Computed values

compound, symmetry, theory, lowest optical-branch frequency at the BZ center (negative for an imaginary mode) [cm⁻¹]
orthorhombic ordered Mg0.75Zn0.25Se0.5Te0.5, Amm2, r2SCAN, 43.38